Simulation summary

HgZn₂Te₃ (010) (Cc), terminated by HgZnTe₂ over Te by r2SCAN+rVV10 → vertical relaxation of surface tellurium (negative towards the centre of the slab) 0.21 Å, vertical relaxation of surface mercury (negative towards the centre of the slab) -0.55 Å, vertical relaxation of surface zinc (negative towards the centre of the slab) -0.60 Å
MgV4O10 (P-1), (001) surface, ending in O over V by r2SCAN+U → vertical relaxation of surface oxygen (negative towards the centre of the slab) -0.16 Å
KCdZn₂(BO₃)₂F (101̄0) (P3̄1c), terminated by Zn₂F (out of Zn₂B₂O₂F) over 2 O, B₂O₂ (out of Zn₂B₂O₂F) and 2 O by r2SCAN meta-GGA → vertical relaxation of surface zinc (negative towards the centre of the slab) -0.43 Å, vertical relaxation of surface fluorine (negative towards the centre of the slab) -0.37 Å
B19 VPt (001), terminated by Pt over V by r2SCAN meta-GGA → vertical relaxation of surface platinum (negative towards the centre of the slab) -0.11 Å
Sr₂Ca₂P₂O (103) (I4/mmm), terminated by half a plane of Sr₂Ca over P by r2SCAN meta-GGA → vertical relaxation of surface strontium (negative towards the centre of the slab) -0.44 Å, vertical relaxation of surface calcium (negative towards the centre of the slab) -0.21 Å
BaSn₅ (0001) (P6/mmm), terminated by half a plane of Ba over 2 Sn by r2SCAN meta-GGA → vertical relaxation of surface barium (negative towards the centre of the slab) -0.41 Å
inverse perovskite Dy₃InN (111), terminated by half a plane of N over Dy₃In by r2SCAN meta-GGA → vertical relaxation of surface nitrogen (negative towards the centre of the slab) -0.43 Å
Y5Zr3Ni16As12 (P-62m), (10-10) surface, ending in Ni over As by r2SCAN meta-GGA → vertical relaxation of surface nickel (negative towards the centre of the slab) -0.56 Å
Zn₃V₂O₈ (trizinc divanadate) (Cmce), (130) face, terminated by O (out of ZnO₂) over O (out of VO), Zn, half a plane of O, V (out of VO), O, ZnO (out of ZnO₂) and O by r2SCAN meta-GGA → vertical relaxation of surface oxygen (negative towards the centre of the slab) -0.13 Å
tetragonal diarsenic pentoxide (100), terminated by O over O and As by r2SCAN meta-GGA → vertical relaxation of surface oxygen (negative towards the centre of the slab) 0.00 Å
HfZrO4 (P-1), (1-11) surface, ending in O over O and O by r2SCAN meta-GGA → vertical relaxation of surface oxygen (negative towards the centre of the slab) -0.01 Å
LaCuOSe (lanthanum copper oxyselenide) (P4/nmm), (100) face, terminated by LaCuOSe over LaCuOSe by r2SCAN meta-GGA → vertical relaxation of surface lanthanum (negative towards the centre of the slab) -0.16 Å, vertical relaxation of surface copper (negative towards the centre of the slab) -0.60 Å, vertical relaxation of surface oxygen (negative towards the centre of the slab) 0.06 Å, vertical relaxation of surface selenium (negative towards the centre of the slab) 0.07 Å